Calculated properties

We ran GAM on a (101) slab of AlAg₆ (~9 Å thick ({771} of the parent cubic lattice)) (remark: doubtful) and found that its density of states within about 0.2 eV of the Fermi level is 0.306 states/eV per atom.
We ran r²SCAN on a substitutional titanium impurity at the tantalum site (Ti_Ta) in Au₄Ta [No. 139] (1-in-5 replacement) and found that its substitution energy is -0.77 eV.
We ran HISS on Cu₄Ag₂Pt [No. 160] and found that its calculated band gap is 0.00 eV.
We ran r²SCAN on a substitutional palladium impurity at the silicon site (Pd_Si) (9-fold site) in pentatantalum trisilicide [No. 69] (1-in-12 replacement) and found that its substitution energy is 1.55 eV.